Calculated properties

formula  space group  functional  result
Al3Zn4AuBa2  P-4m2, #115  r²SCAN  (ρλ)_max (worst transport axis) 31.0 ×10⁻¹⁶ Ω m²
ZnMn4Zr5  P4/mmm, #123  r²SCAN  (ρλ)_max (worst transport axis) 124 ×10⁻¹⁶ Ω m²
Al4Pd2Ir  Cmmm, #65  r²SCAN  (ρλ)_max (worst transport axis) 18.4 ×10⁻¹⁶ Ω m²
ordered Hf2In0.5Ga0.5P  P-6m2, #187  r²SCAN  (ρλ)_max (worst transport axis) 34.6 ×10⁻¹⁶ Ω m²
InPd4La2Si3  P-4m2, #115  r²SCAN  (ρλ)_max (worst transport axis) 30.0 ×10⁻¹⁶ Ω m²
Ni2Y3Ge3  Cmcm, #63  r²SCAN  (ρλ)_max (worst transport axis) 44.4 ×10⁻¹⁶ Ω m²
In2Pd2Mg  P-3m1, #164  r²SCAN  (ρλ)_max (worst transport axis) 11.8 ×10⁻¹⁶ Ω m²
ZnRhHf4  P4/mmm, #123  r²SCAN  (ρλ)_max (worst transport axis) 24.4 ×10⁻¹⁶ Ω m²
Pd12MgSc3  P4/mmm, #123  r²SCAN  (ρλ)_max (worst transport axis) 15.8 ×10⁻¹⁶ Ω m²
IrAuTe4  P2/m, #10  r2SCAN+rVV10  (ρλ)_max (worst transport axis) 253 ×10⁻¹⁶ Ω m²
Ga4AgBa2Ge3  P-4m2, #115  r²SCAN  (ρλ)_max (worst transport axis) 87.5 ×10⁻¹⁶ Ω m²
Cu2AuSn4  R-3m  r²SCAN  (ρλ)_max (worst transport axis) 13.1 ×10⁻¹⁶ Ω m²
Mn2Ni9As  P4/mmm  r²SCAN  (ρλ)_max (worst transport axis) 14.5 ×10⁻¹⁶ Ω m²; transport spin polarization P_t 68 %
Zn5AgSr6  Cmmm, #65  r²SCAN  (ρλ)_max (worst transport axis) 19.8 ×10⁻¹⁶ Ω m²
Mn2Sn(PO4)3  R-3c  r2SCAN+U  (ρλ)_max (worst transport axis) 170 ×10⁻¹⁶ Ω m²; transport spin polarization P_t 100 %
Bi2Ag9Sr  R-3m, #166  r²SCAN  (ρλ)_max (worst transport axis) 21.9 ×10⁻¹⁶ Ω m²